Simulation summary

Task: estimate the LDA result for the ordered Sc₀.₈Ga₀.₂N(0 1 0) surface [#71] (film thickness 8.9 Å) (remark: doubtful: it includes the strain energy of another functional's geometry).
Answer: specific surface energy 1.48 J m⁻²

Task: estimate the PBEsol result for the calcium nitride fluoride(0 0 1) surface [#227] (film thickness 12.3 Å).
Answer: specific surface energy 0.66 J m⁻²

Task: estimate the r2SCAN result for the Al₃As₃Ga₂Sb₂(1 0 0) surface [#44] (film thickness 4.1 Å).
Answer: specific surface energy 0.57 J m⁻²

Task: estimate the vdW-DF3-opt1 result for the AgBiIn(0 0 1) surface [#71] (film thickness 11.7 Å) (remark: doubtful: it includes the strain energy of another functional's geometry).
Answer: specific surface energy 0.84 J m⁻²

Q: What does PBEsol give for the CHf₂N₂Nb₂(0 1 0) surface [#44] (film thickness 4.5 Å)?
A: The specific surface energy is 1.95 J m⁻².

Q: What does r2SCAN give for the (100) surface of Pd5Au2Te [I4/mmm] (4.1 Å film)?
A: The specific surface energy is 1.20 J m⁻².

Task: estimate the PBEsol result for the (010) surface of CaTi2N3 [Immm] (10.3 Å film).
Answer: specific surface energy 1.29 J m⁻²

Task: estimate the HISS result for the FePt₄(1 1 0) surface [#87] (film thickness 13.0 Å) (remark: doubtful: it includes the strain energy of another functional's geometry).
Answer: specific surface energy 2.19 J m⁻²

Task: estimate the HSE06 result for the Al₃As₅BGa(1 0 0) surface [#44] (film thickness 7.7 Å) (remark: doubtful: it includes the strain energy of another functional's geometry).
Answer: specific surface energy 0.73 J m⁻²

Q: What does r2SCAN+SOC give for the GeRhY(1 1 0) surface [#62] (film thickness 3.6 Å) (remark: doubtful: it includes the strain energy of another functional's geometry)?
A: The specific surface energy is 1.58 J m⁻².

Q: What does HSE06 give for the Bi₂Rh(1 1 0) surface [#2] (film thickness 9.7 Å) (remark: doubtful: it includes the strain energy of another functional's geometry)?
A: The specific surface energy is 0.50 J m⁻².

Q: What does PBEsol give for the (001) surface of VNiGe [Pnma] (14.0 Å film)?
A: The specific surface energy is 2.35 J m⁻².

Task: estimate the HSE06 result for the CoGeNb(0 0 1) surface [#62] (film thickness 14.2 Å) (remark: doubtful: it includes the strain energy of another functional's geometry).
Answer: specific surface energy 3.08 J m⁻²

Q: What does LDA give for the KSbSr(101̄0) surface [#194] (film thickness 10.0 Å) (remark: doubtful: it includes the strain energy of another functional's geometry)?
A: The specific surface energy is 0.92 J m⁻².

Task: estimate the HSE06 result for the Ba₂Zn(1 1 0) surface [#139] (film thickness 11.5 Å) (remark: doubtful: it includes the strain energy of another functional's geometry).
Answer: specific surface energy 0.37 J m⁻²

Q: What does PET-OMAD-S (machine-learned potential) give for the (010) surface of La2WMoC3 [Cm] (5.1 Å film)?
A: The specific surface energy is 1.72 J m⁻².